When Sr2GeN2 in P42/mbc is calculated with DFT-r2SCAN, the net magnetic moment μ is 0.00 μB per atom.
We ran DFT-r2SCAN on Ti6ON in P-31c, no. 163 and found that its net magnetic moment μ is 0.00 μB per atom.